{"formula": "LiTa5Ru6", "sg": "Immm", "case": "(323) surface", "xc": "r²SCAN", "work function Φ [eV]": 4.0}
{"formula": "CoSi4", "sg": "I4/mmm", "case": "(112) surface, spin-unpolarized", "xc": "PBEsol", "work function Φ [eV]": 4.8}
{"formula": "Ca2Pd2Pt2P3", "sg": "I-4m2", "case": "(112) surface", "xc": "r²SCAN", "work function Φ [eV]": 4.3}
{"formula": "antiperovskite Mn3SnN", "sg": "Pm-3m", "case": "(310) surface", "xc": "r²SCAN", "work function Φ [eV]": 4.0}
{"formula": "La3PI3", "sg": "I4132", "case": "(310) surface", "xc": "r²SCAN", "work function Φ [eV]": 2.7}
{"formula": "Nb3Mo2Ru", "sg": "P4/mmm", "case": "(101) surface", "xc": "r²SCAN", "work function Φ [eV]": 3.6}
{"formula": "Mn2CoGe", "sg": "Imm2", "case": "(010) surface", "xc": "r²SCAN", "work function Φ [eV]": 4.5}
{"formula": "Sc6GeTe5", "sg": "C2/m", "case": "(131) surface", "xc": "r²SCAN", "work function Φ [eV]": 3.4}